At the r2SCAN+rVV10 level, orthorhombic CClF3 [Cmc21] shows a gap slope with pressure of 5.6 meV/GPa, a calculated gap slope with log volume of -0.05 eV, a calculated least direct gap slope with log volume of -0.04 eV and a hydrostatic bulk modulus of 9.1 GPa.

At the r2SCAN+U level, monoclinic FeMnO12V4 [C2] shows a gap slope with pressure of -37.2 meV/GPa, a calculated gap slope with log volume of 2.14 eV, a calculated least direct gap slope with log volume of 1.39 eV, a log moment slope with log volume of -0.07 and a hydrostatic bulk modulus of 57.6 GPa.

At the r2SCAN+rVV10 level, ZnC6H2O4N2·2H2O [P-1] shows a gap slope with pressure of -95.4 meV/GPa, a calculated gap slope with log volume of 1.84 eV, a calculated least direct gap slope with log volume of 0.99 eV and a hydrostatic bulk modulus of 19.3 GPa.

At the r2SCAN+U level, Na2NiSi4O10 [P-1] shows a gap slope with pressure of -35.1 meV/GPa, a calculated gap slope with log volume of 1.75 eV, a calculated least direct gap slope with log volume of 0.14 eV, a log moment slope with log volume of -0.02 and a hydrostatic bulk modulus of 49.7 GPa.

At the r²SCAN level, rhombohedral O12P3RbTi2 [R-3c] shows a gap slope with pressure of 49.1 meV/GPa, a calculated gap slope with log volume of -6.07 eV, a calculated least direct gap slope with log volume of -5.92 eV and a hydrostatic bulk modulus of 124 GPa. Experimentally, O12P3RbTi2 (R-3c) has a bulk modulus of 104 GPa (R-3c, single crystal, high-pressure single-crystal XRD).

According to r²SCAN, tetragonal ordered Mg0.25Cd0.25Zn0.5S [I-42m] has a gap slope with pressure of 57.1 meV/GPa, a calculated gap slope with log volume of -3.90 eV, a calculated least direct gap slope with log volume of -3.90 eV and a hydrostatic bulk modulus of 68.3 GPa.

According to r²SCAN, CaPd2F8 [C2/m] has a gap slope with pressure of -10.9 meV/GPa, a calculated gap slope with log volume of 0.45 eV, a calculated least direct gap slope with log volume of 0.41 eV, a log moment slope with log volume of 0.36 and a hydrostatic bulk modulus of 41.4 GPa.

At the r²SCAN level, cubic Au3Cu4O12Y [Im-3] shows a gap slope with pressure of 3.6 meV/GPa, a calculated gap slope with log volume of -0.72 eV, a calculated least direct gap slope with log volume of -1.68 eV, a log moment slope with log volume of 0.23 and a hydrostatic bulk modulus of 200 GPa.

According to r²SCAN, monoclinic CaP2S6 [C2/c] has a gap slope with pressure of -86.1 meV/GPa, a calculated gap slope with log volume of 2.16 eV, a calculated least direct gap slope with log volume of 2.30 eV and a hydrostatic bulk modulus of 25.1 GPa.

At the r2SCAN+rVV10 level, Ba3YInS6 [R-3c] shows a gap slope with pressure of 56.8 meV/GPa, a calculated gap slope with log volume of -3.11 eV and a hydrostatic bulk modulus of 54.7 GPa.

At the r2SCAN+rVV10 level, monoclinic Br2H6N2Pb [C2/m] shows a gap slope with pressure of 91.7 meV/GPa, a calculated gap slope with log volume of -0.81 eV, a calculated least direct gap slope with log volume of 0.79 eV and a hydrostatic bulk modulus of 8.8 GPa.

According to r²SCAN, Al2(Se2O5)(SeO3)2 [Pc] has a gap slope with pressure of 21.5 meV/GPa, a calculated gap slope with log volume of -1.57 eV, a calculated least direct gap slope with log volume of -1.87 eV and a hydrostatic bulk modulus of 73.1 GPa.

At the r²SCAN level, Ag3CuF6 [P21/c] shows a gap slope with pressure of -13.3 meV/GPa, a calculated gap slope with log volume of 1.00 eV, a calculated least direct gap slope with log volume of 0.47 eV, a log moment slope with log volume of 0.21 and a hydrostatic bulk modulus of 75.0 GPa.

According to r²SCAN, tetragonal Ba8Bi4O17 [I4mm] has a gap slope with pressure of 5.5 meV/GPa, a calculated gap slope with log volume of -0.36 eV, a calculated least direct gap slope with log volume of 2.67 eV and a hydrostatic bulk modulus of 64.4 GPa.

According to r2SCAN+U+rVV10, orthorhombic CoMoO6Te [P21212] has a gap slope with pressure of -43.9 meV/GPa, a calculated gap slope with log volume of 2.82 eV, a calculated least direct gap slope with log volume of 3.00 eV, a log moment slope with log volume of 0.03 and a hydrostatic bulk modulus of 64.3 GPa.

At the r2SCAN+U level, trigonal MoO6ScW [P-31c] shows a gap slope with pressure of -17.6 meV/GPa, a calculated gap slope with log volume of 3.07 eV, a calculated least direct gap slope with log volume of 2.46 eV, a log moment slope with log volume of 0.28 and a hydrostatic bulk modulus of 175 GPa.

According to r²SCAN, tetragonal AgF4Na [I4/mcm] has a gap slope with pressure of -29.3 meV/GPa, a calculated gap slope with log volume of 1.24 eV, a calculated least direct gap slope with log volume of 1.20 eV and a hydrostatic bulk modulus of 42.2 GPa.

At the r2SCAN+U level, monoclinic NiO8V3 [C2] shows a gap slope with pressure of 452 meV/GPa, a calculated gap slope with log volume of -0.70 eV, a calculated least direct gap slope with log volume of -0.42 eV, a log moment slope with log volume of -0.08 and a hydrostatic bulk modulus of 1.6 GPa.

At the r²SCAN level, SrAl2O(BO3)2 [R-3c] shows a gap slope with pressure of 34.2 meV/GPa, a calculated gap slope with log volume of -3.51 eV, a calculated least direct gap slope with log volume of -3.51 eV and a hydrostatic bulk modulus of 103 GPa.

At the r2SCAN+rVV10 level, monoclinic InRbS2 [C2/c] shows a gap slope with pressure of 82.2 meV/GPa, a calculated gap slope with log volume of -2.42 eV, a calculated least direct gap slope with log volume of -2.37 eV and a hydrostatic bulk modulus of 29.5 GPa.

At the r2SCAN+rVV10 level, orthorhombic F2O2W [Pmc21] shows a gap slope with pressure of -69.9 meV/GPa, a calculated gap slope with log volume of 0.95 eV, a calculated least direct gap slope with log volume of 0.88 eV and a hydrostatic bulk modulus of 13.5 GPa.

According to r2SCAN+rVV10, tetragonal Ba2SSb2Sr2 [I4/mmm] has a gap slope with pressure of -39.4 meV/GPa, a calculated gap slope with log volume of 1.41 eV, a calculated least direct gap slope with log volume of 1.33 eV and a hydrostatic bulk modulus of 35.7 GPa.

According to r2SCAN+U, trigonal Cr4O9V2 [P-3c1] has a gap slope with pressure of -5.5 meV/GPa, a calculated gap slope with log volume of 1.27 eV, a calculated least direct gap slope with log volume of 1.28 eV, a log moment slope with log volume of 0.30 and a hydrostatic bulk modulus of 231 GPa.

According to r²SCAN, tetragonal Cu4S4Ti [I-42m] has a gap slope with pressure of -0.6 meV/GPa, a calculated gap slope with log volume of 0.05 eV, a calculated least direct gap slope with log volume of -0.14 eV and a hydrostatic bulk modulus of 83.5 GPa.

At the r²SCAN level, orthorhombic BaCa2O5Rh [Immm] shows a gap slope with pressure of -3.8 meV/GPa, a calculated gap slope with log volume of 0.49 eV, a calculated least direct gap slope with log volume of -0.15 eV, a log moment slope with log volume of 0.88 and a hydrostatic bulk modulus of 130 GPa.

At the r²SCAN level, Nb2Ni3S8 [Pbam] shows a gap slope with pressure of -19.7 meV/GPa, a calculated gap slope with log volume of 0.61 eV, a calculated least direct gap slope with log volume of 1.59 eV and a hydrostatic bulk modulus of 31.0 GPa.

At the r2SCAN+rVV10 level, C14H18F6N2O2 [P-1] shows a gap slope with pressure of -72.4 meV/GPa, a calculated gap slope with log volume of 0.97 eV, a calculated least direct gap slope with log volume of 0.93 eV and a hydrostatic bulk modulus of 13.5 GPa.

According to r²SCAN, cubic Co4CuFeSe8 [F-43m] has a gap slope with pressure of -6.4 meV/GPa, a calculated gap slope with log volume of 0.61 eV, a calculated least direct gap slope with log volume of 1.35 eV, a log moment slope with log volume of 0.72 and a hydrostatic bulk modulus of 95.1 GPa.

At the r2SCAN+rVV10 level, Ca3TeSe2 [Immm] shows a gap slope with pressure of -55.8 meV/GPa, a calculated gap slope with log volume of 2.73 eV, a calculated least direct gap slope with log volume of 1.68 eV and a hydrostatic bulk modulus of 48.8 GPa.

At the r2SCAN+rVV10 level, monoclinic C14H12CoF2O6 [P21/c] shows a gap slope with pressure of -45.2 meV/GPa, a calculated gap slope with log volume of 0.73 eV, a calculated least direct gap slope with log volume of 0.73 eV, a log moment slope with log volume of -0.01 and a hydrostatic bulk modulus of 16.2 GPa.

At the r²SCAN level, rhombohedral HfLa2MgO6 [R-3] shows a gap slope with pressure of 6.0 meV/GPa, a calculated gap slope with log volume of -0.91 eV, a calculated least direct gap slope with log volume of -1.13 eV and a hydrostatic bulk modulus of 151 GPa.

At the r²SCAN level, cubic CdO2 [Pa-3] shows a gap slope with pressure of 24.5 meV/GPa, a calculated gap slope with log volume of -3.10 eV, a calculated least direct gap slope with log volume of -3.49 eV and a hydrostatic bulk modulus of 127 GPa.